r2SCAN+rVV10 gives polar orthorhombic (Pca21) HfO₂ with Ti on 12.5% of the cation sites ((111) film at +2% biaxial strain, one quasi-random Hf28Ti4O64 cell, uniform polarization reversal through the tetragonal structure) (remark: not checked against measurements; the tetragonal structure is distorted) an energy barrier to polarisation reversal, ΔEb of 54.8 meV per formula unit, an energy of the switched state referenced to the as-built state, dopants staying on the same sites of 9.6 meV per formula unit, a spontaneous polarisation along c, taken as half the switched charge of 44.4 μC/cm2 and an out-of-plane spontaneous polarisation of 25.4 μC/cm2.

r2SCAN+rVV10 gives wz-AlN:Sr,Zr with 8.33% Sr and 8.33% Zr as percentages of all cation sites (stress-free, one quasi-random Al40Sr4Zr4N48 cell, uniform polarization reversal through the layered hexagonal structure) (remark: not checked against measurements) an energy barrier to polarisation reversal, ΔEb of 262.8 meV per formula unit, an energy of the switched state referenced to the as-built state, dopants staying on the same sites of 25.2 meV per formula unit and a spontaneous polarisation along c, taken as half the switched charge of 123.1 μC/cm2.

r2SCAN gives polar orthorhombic (Pca21) HfO₂ with Ce on 12.5% of the cation sites ((111) film at -2% biaxial strain, one quasi-random Hf28Ce4O64 cell, uniform polarization reversal with oxygen crossing the cation planes, through Pbcm) (remark: not checked against measurements) an energy barrier to polarisation reversal, ΔEb of 164.0 meV per formula unit, an energy of the switched state referenced to the as-built state, dopants staying on the same sites of 7.2 meV per formula unit and a spontaneous polarisation along c, taken as half the switched charge of 71.2 μC/cm2.

HSE06 on r2SCAN+rVV10 geometries gives polar orthorhombic (Pca21) Hf₀.₂₅Zr₀.₇₅O₂ with Ti on 3.12% of the cation sites (stress-free, one quasi-random Zr24Hf7TiO64 cell, uniform polarization reversal with oxygen crossing the cation planes, through Pbcm) (remark: not checked against measurements) an energy barrier to polarisation reversal, ΔEb of 164.6 meV per formula unit.